{"formula": "intermetallic Ca₅Pd₄Pt", "sg": "P4/mmm", "xc": "DFT-r2SCAN", "ħω_p [eV]": 3.99, "vF,rms [×10⁵ m/s]": 6.96, "figure of merit ρ0λ [×10⁻¹⁶ Ω m²]": 22.9, "ωp,min [eV]": 3.66, "maximum plasma frequency [eV]": 4.59, "ρλ along the most favorable axis [×10⁻¹⁶ Ω m²]": 20.2}